compound & symmetry & system & functional & remark & ionization potential [eV] \\
\hline
LaO2(010) surface & C2/m, #12 & 6.1 Å thick film & DFT-LDA & - & 3.54 \\
BaHfWN4(100) surface & P2_1/m, #11 & 10.8 Å thick film & mTASK & - & 4.41 \\
ScIrO4 & P21/c & (001) surface, 3.5 Å film & GGA-PBEsol & - & 5.97 \\
CaTlTeI & R3m, #160 & two-dimensional crystal, 1 ML & HSE & doubtful & 6.49 \\
LiScSi2O6 & C2/c & (001) surface, 5.0 Å film & r²SCAN+D3(BJ) & - & 6.40 \\
Ca3Ga2O6(101) surface & I4/mmm, #139 & 7.4 Å thick film & GGA-PBEsol & - & 5.42 \\
RuInO4(001) surface & P2/c, #13 & 5.2 Å thick film & HSEsol & not the ground state & 6.57 \\
Mo2N3(010) surface & Cm, #8 & 12.8 Å thick film & HSE & - & 4.20 \\
InSb3Se4Te2 & - & two-dimensional crystal & GGA-PBEsol & doubtful & 5.46 \\
Si2Se & Cmcm, #63 & two-dimensional crystal, 3-layer slab & HSE & - & 5.07 \\
SrOsO3(001) surface & C2/m, #12 & 4.1 Å thick film & DFT-LDA & - & 4.02 \\
BaZnTiSe4(100) surface & P4/nbm, #125 & 4.1 Å thick film & GGA-PBEsol & - & 5.55 \\
BeZn4S5(100) surface & I-4m2, #119 & 3.7 Å thick film & GGA-PBEsol & - & 6.02 \\
In2Ga2N3As & R3m & (11-20) surface, 8.9 Å film & HSE & doubtful: this k-mesh is coarse for a metal & 4.98 \\
In2HfO5 & - & (001) film, about 11 Å thick (on the ordered crystal's own axes), with V for the outermost In & vdW-DF & - & 3.95 \\
CaHI & P4/nmm, #129 & two-dimensional crystal, 3-layer slab & r²SCAN+D3(BJ) & - & 6.61 \\
InTiF5 & Imm2 & (010) surface, 13.4 Å film & HSE12 & - & 7.23 \\
Bi2Se2Te & R3m, #160 & two-dimensional crystal, 3-layer slab & DFT-LDA & doubtful & 4.72 \\
InNiO3 & R3c & (11-20) surface, 5.2 Å film & r²SCAN & - & 6.51 \\
In4TeSe2S & - & sheet & HSE & - & 6.33 \\
HfZrSe3Te & C2/m, #12 & two-dimensional crystal, 1 ML & rVV10 & - & 5.31 \\
Lu2ZrO5(010) surface & Cmcm, #63 & 10.9 Å thick film & HISS+SOC & - & 7.97 \\
inverse perovskite Ba3GeO(001) surface & Pnma, #62 & 11.2 Å thick film & HISS & - & 1.79 \\
CmCl3(0001) surface & P6_3/m, #176 & 6.2 Å thick film & HISS & - & 8.14 \\